Calculated properties

formula, space group, functional, "energy of the next band above the CBM at the same k-point, relative to the CBM [eV]", minimum splitting between the top two valence bands near the VBM [eV], hole effective mass in the lightest direction [m_0], maximum eigenvalue of the hole effective-mass tensor [m_0], splitting between the spin-up and spin-down valence band maxima [eV], separation ΔE between the top valence band and the next lower band at the hole band edge [eV]
InCaO2Cl, "C2/m, #12", r²SCAN+rVV10, 3.04, 0.00, 2.27, 45.59, 0.00, 0.30